Simulation summary

At the LAK on r2SCAN geometries level, an In atom (bonded to 4 O; to 6 O without the defect; 2.64 Å from the defect) at an O vacancy with two H 4.1 and 4.2 Å away (charge 0; as two H on metals; the missing O was bonded to 4 In; the metals nearest to the vacant site are In at 2.3 Å, In at 2.6 Å, In at 2.6 Å, In at 2.8 Å and Zn at 3.0 Å) in amorphous In-Zn-O with In:Zn = 1:2 (remark: such values missed their lab check, which had only other elements; a learned potential made the glass) shows a ¹¹⁵In C_Q of 239 MHz.